DFT results

RPBE gives the (112) surface of LaIrGa2Ge [I4mm] a dissociative chemisorption energy of CH4 with fragments on neighbouring sites at the RPBE level of 0.10 eV.